Simulation summary

1. B-Nb₂O₅, Au_Nb center: r²SCAN r_min(Au–O), charge state q = -3 2.06 angstrom, magnitude of the Au displacement from its lattice site for defect charge -3 0.11 angstrom, r_min(Au–O), charge state q = -4 1.96 angstrom, magnitude of the Au displacement from its lattice site for defect charge -4 0.94 angstrom
2. ordered Mg₀.₅Zn₀.₅O (space group Pmc2₁), Auᵢ center, atomically ordered alloy: HSE06 r_min(Au–O), charge state q = +2 1.97 angstrom, r_min(Au–O), charge state q = +1 1.96 angstrom
3. HfSiO₄ (space group I4₁/amd), Au_Si center: r²SCAN r_min(Au–O), charge state q = -2 1.92 angstrom, magnitude of the Au displacement from its lattice site for defect charge -2 0.73 angstrom, r_min(Au–O), charge state q = -3 1.94 angstrom, magnitude of the Au displacement from its lattice site for defect charge -3 0.91 angstrom
4. polar orthorhombic ZrO₂, Auᵢ center: HSE06 (remark: this charge state isn't settled) r_min(Au–O), charge state q = -4 2.41 angstrom, r_min(Au–O), charge state q = -5 2.45 angstrom
5. ordered PbZr₀.₅Ti₀.₅O₃ (space group R3m), Au_Pb center, Wyckoff 3a site, 9-fold coordinated by O, mean neighbour distance 2.77 Å: HSE06 (remark: this charge state isn't settled) r_min(Au–O), charge state q = -3 3.05 angstrom, magnitude of the Au displacement from its lattice site for defect charge -3 0.38 angstrom